First-principles data

[r2SCAN] cubic KBaHgAs (potassium barium mercury arsenide) [F-43m]: mh* (harmonic average over directions) = 0.380 m₀